Calculated properties

Formula; Symmetry; System; Functional; Remark; Result
solid W(C9H14N2)(CO)5 (C9H14N2 has SMILES C=CCN1[C-]=[N+](CC=C)CC1); -; molecular crystal, space group P21/c, 4 formula units per primitive cell; rev-vdW-DF2; "this method missed its lab check on differences between like compounds; melting and decomposition are ignored; this method overstates metal-organics' vapor pressures, on average over tenfold; this functional's sublimation energies depend on the pseudopotentials"; "log10 of the vapor pressure in Pa (25 °C) -3.2; log10 of the vapor pressure in Pa (75 °C) 0.0; log10 of the vapor pressure in Pa (125 °C) 2.3; log10 of the vapor pressure in Pa (175 °C) 4.1; sublimation temperature at a vapor pressure of 1 Torr 393 K"
hydrogen-covered Si(001) (2×1 reconstruction, lateral strain −3.0%); -; neutral Ga atom on Si's site, 2.22 nm² cell; rev-vdW-DF2//r²SCAN+rVV10; r2SCAN+rVV10 missed its lab check; "segregation energy from the ninth atomic layer to the top atomic layer (negative if favourable) -0.05 eV; segregation energy from the ninth atomic layer to the second atomic layer (negative if favourable) 0.02 eV; segregation energy from the ninth atomic layer to the third atomic layer (between the dimer rows) (negative if favourable) -0.16 eV; segregation energy from the ninth atomic layer to the third atomic layer (under a dimer row) (negative if favourable) 0.14 eV; segregation energy from the ninth atomic layer to the fourth atomic layer (between the dimer rows) (negative if favourable) -0.09 eV; segregation energy from the ninth atomic layer to the fourth atomic layer (under a dimer row) (negative if favourable) 0.16 eV"
amorphous indium zinc oxide with an atomic In:Zn ratio of 1:3; -; "Zn atom (with a share of the trapped electrons; neighbours O at 1.88, 1.97 and 2.13 Å; nearest metal In at 2.50 Å; 1.91 Å from the defect) at an O vacancy with one H 3.4 Å away (charge -1; as H on metal; the missing O was bonded to 4 Zn; the metals nearest to the vacant site are In at 1.8 Å, Zn at 1.9 Å, Zn at 1.9 Å, Zn at 2.7 Å and Zn at 3.1 Å)"; r2SCAN meta-GGA; "such values missed their lab check; a learned potential made the glass; it may ionize in a larger cell; metals trap two of the electrons, and in HSE06 such forms are almost never as stable as charge +1"; "quadrupole coupling C_Q of ⁶⁷Zn 25.6 MHz; field-gradient asymmetry η 0.81"
bulk NiF2; P42/mnm; etch reaction NiF2(s) + NH3(g) → NiF2(NH3)(g); r²SCAN+rVV10; -; overall reaction energy per atom removed 2.23 eV